First-principles data

1. SrPd2As2 (I4/mmm): PBE calculated band gap E_g 0.00 eV [observed: band gap 0 eV (ThCr2Si2 type, collapsed tetragonal, a metal, no gap)]
2. Al2AsSb (P-4m2, No. 115), (001) biaxial strain, ε = -0.75%: GW (G0W0 from PBE) calculated band gap E_g 1.34 eV